Compound  Symmetry  Case  Theory  Result
Cr3Ni12Al  P4/mmm, #123  -  r²SCAN  calculated band gap 0.00 eV
NASICON-type Na4Zr2Ge3O12  -  -  r²SCAN shifted to the HSE06 gap  onset of direct absorption at 1 per μm 6.17 eV; calculated onset above band gap 0.58 eV; onset of direct absorption at 10 per μm 6.65 eV; direct absorption at 589 nm 0.00 per μm; efficiency of an ideal solar cell 0.5 μm thick by direct absorption 0.0 %
BaMoF6  R-3  -  r²SCAN+U  site moments (Mo) 1.12 μB
Fr2NaInAs2  Ibam, #72  -  r²SCAN+rVV10  calculated band gap 0.94 eV
KRaTaS4  P2_1/m, #11  -  r²SCAN+rVV10  nearest neighbours (Ta–S) 2.26 Å; nearest neighbours (K–S) 3.23 Å; nearest neighbours (Ra–S) 3.23 Å
RaBiBS4  C2/m, #12  -  r²SCAN+rVV10 shifted to the HSE06 gap  refractive index at long wavelengths 2.49; electronic permittivity 6.18; refractive index at 589 nm 2.68; birefringence at long wavelengths 0.396; birefringence at 589 nm 0.568; Abbe number 8.9
Ru2ZrSn  P4/mmm  -  r²SCAN  states at the Fermi level 0.095 per eV per atom
FeCoIrZn  F-43m  -  r²SCAN  permittivity at 633 nm (ε1) 8.3; permittivity at 633 nm (ε2) 37
Na2Ni3Cl8  R-3m, #166  -  r²SCAN+U  formation energy -1.34 eV per atom
Rb3Y3TiS8  R-3m  -  r²SCAN+rVV10  formation energy -2.02 eV per atom
Ba4IrO6  R-3c, #167  -  r²SCAN shifted to the HSE06 gap  refractive index at long wavelengths 2.22; electronic permittivity 4.91; refractive index at 589 nm 1.97; birefringence at long wavelengths 0.113; birefringence at 589 nm 0.305; onset of direct absorption at 1 per μm 1.57 eV
LuSn2  Cmcm, #63  -  r²SCAN  mean Bader basin volume (Lu) 16.6 Å³; mean Bader basin volume (Sn) 29.2 Å³
Rb2Tl2ZnF6  C2/m, #12  -  r²SCAN shifted to the HSE06 gap  refractive index at long wavelengths 1.63; electronic permittivity 2.67; refractive index at 589 nm 1.66; birefringence at long wavelengths 0.014; birefringence at 589 nm 0.018; Abbe number 32
Rb4CaPu3O12  Im-3m, #229  -  r²SCAN+U  field gradient Vzz (Rb) 2.98 ×10²¹ V/m²; field gradient's asymmetry (Rb) 0.03; quadrupole coupling size (Rb) 9.62 MHz; highest NQR line (Rb) 4.81 MHz; field gradient Vzz (Ca) -0.091 ×10²¹ V/m²; field gradient's asymmetry (Ca) 0.00
Y2Ir3Al  R-3m, #166  -  r²SCAN  mean Bader charge (Y) 1.67 e; mean Bader charge (Ir) -1.75 e; mean Bader charge (Al) 1.92 e
K3Sc3NpS8  R-3m, #166  237Np Mössbauer spectrum  r²SCAN+rVV10  isomer shift against NpAl2 (Np) -5 mm/s
Sc5CO5  C2/m, #12  -  r²SCAN  interband ε2 (0.5 eV) 2.4; interband ε2 (0.75 eV) 0.67; interband ε2 (1 eV) 0.46; interband ε2 (1.25 eV) 2.3; interband ε2 (1.5 eV) 1.2; interband ε2 (2 eV) 0.95
VW2MnB4  Pmm2  -  r²SCAN+SOC  magnetic anisotropy constant 1.48 MJ/m³; magnetic anisotropy energy 0.71 meV per magnetic atom; magnetic anisotropy field 9.2 T; magnetic hardness parameter 3.36; bound on the energy product 33 kJ/m³; spin magnetisation 0.41 T
EuBe13  Fm-3c, #226  -  r²SCAN  states at the Fermi level 0.24 per eV per atom
YAcCr2O8  F222, #22  -  r²SCAN+U  hole mass (along a) 2.5 m_e
Cd(OH)F  P2_12_12_1, #19  -  r²SCAN  electron mass (along c) 0.37 m_e; electron mass (along b) 0.40 m_e; electron mass (along a) 0.42 m_e
Ni2TeO6  P4_2/mnm, #136  -  HSE  sizes of the largest moments within atomic spheres (Ni) 1.08 μB
PbZr4(PO4)6  R-3, #148  -  r²SCAN  electrons per atom (filled shells, Pb 6s) 1.9; band centre from the valence band top (filled shells, Pb 6s) -5.18 eV; electrons per atom (filled shells, Pb 6p) 0.7; band centre from the valence band top (filled shells, Pb 6p) -3.26 eV; electrons per atom (filled shells, Zr 4d) 1.7; band centre from the valence band top (filled shells, Zr 4d) -3.77 eV
GaS  R3m, #160  -  r²SCAN+rVV10  electrons per atom (filled shells, Ga 4s) 1.0; band centre from the valence band top (filled shells, Ga 4s) -6.97 eV; electrons per atom (filled shells, Ga 4p) 1.8; electrons per atom (filled shells, S 3p) 4.5; band centre from the valence band top (filled shells, S 3p) -3.45 eV